Calculated properties

Within PET-MAD-S 1.6 (machine-learned potential), Si5Ge2CSn2 (Imm2, No. 44) (remark: doubtful: the cell and its end members may not have kept one structure) is found to have an energy relative to the composition-weighted average of Si5Ge3Sn2 and Si5C3Sn2 in their Imm2 forms of 0.638 meV atom⁻¹.